{"formula": "a shorted capacitor of polar (Pca21) Hf0.5Zr0.5O2 (001) between Ti-ended TiN(111) electrodes", "case": "8 cation planes thick, ordered alloy, rock-salt TiN strained to fit the film, abrupt single-domain model, polarization counted from cubic fluorite, with W in place of all the outermost cations and 1 O added for each outermost cation at its top interface", "xc": "r²SCAN+rVV10", "remark": "not checked against measurements; sensitive to spin", "difference in average electron barrier height of the two interfaces (polarization up minus down) [eV]": 0.38}